Simulation summary

CaLu₂O₆Sn in P-1, triclinic; PBE; ΔHf: -2.88 eV per atom
LaRhSn₂ in Cmcm, orthorhombic; PBE; ΔHf: -0.76 eV per atom
I₂InTl in Amm2, orthorhombic; r2SCAN+rVV10; ΔHf: -0.62 eV per atom
FeO₃V in R3c, rhombohedral; r2SCAN+U; ΔHf: -2.10 eV per atom
BiSbSeTe₂ in R3m, rhombohedral; r2SCAN+D4; ΔHf: -0.27 eV per atom
CsF₃O₃Os in P-1, triclinic; r2SCAN+rVV10; ΔHf: -1.89 eV per atom
CoPdHg8 in Pm-3m; r2SCAN; ΔHf: 0.01 eV per atom
Al₃CHf₅ in P6₃/mcm, hexagonal; r2SCAN; ΔHf: -0.52 eV per atom
Li2CaGeO4 in Pc; r2SCAN; ΔHf: -2.40 eV per atom
Pt2ThO4 in I41/a; r2SCAN+rVV10; ΔHf: -2.00 eV per atom
GaN₄NaSi₂ in Pc, monoclinic; r2SCAN; ΔHf: -0.99 eV per atom
Ge₂LiRh₂ in P4/mbm, tetragonal; r2SCAN; ΔHf: -0.53 eV per atom
YIr2P2 in I4/mmm; PBE; ΔHf: -0.86 eV per atom
PdSbTe in P2₁3, cubic; PBE; ΔHf: -0.36 eV per atom
BaCoO₃ (barium cobaltite) in R-3m, rhombohedral; r2SCAN; ΔHf: -1.98 eV per atom
GdMnO₄ in I4₁/a, tetragonal; PBE; ΔHf: -2.34 eV per atom